{"compound": "Al3Zr4", "space_group": "Cmmm", "system": "neutral zirconium-on-aluminum antisite defect, 28-atom cell, Al-rich growth conditions", "method": "DFT-PBE", "formation energy [eV]": 2.92}
{"compound": "ordered PbS0.5Se0.25Te0.25", "space_group": "R3m", "system": "neutral sulfur vacancy (site 2 of 2), -2% biaxial (0001) strain, 32-atom supercell, elemental reference states", "method": "PW91", "remark": "doubtful: it includes the strain energy of another functional's geometry", "formation energy [eV]": 2.12}
{"compound": "Ga4Ru3", "space_group": "P-1", "system": "neutral gallium vacancy (6-fold site), 35-atom cell, Ga-rich growth conditions", "method": "DFT-r2SCAN", "remark": "doubtful: it includes the strain energy of another functional's geometry", "formation energy [eV]": 1.83}
{"compound": "rocksalt LaSe", "space_group": "Fm-3m", "system": "neutral selenium vacancy, 32-atom cell, Se-rich growth conditions", "method": "DFT-PBE", "formation energy [eV]": 4.40}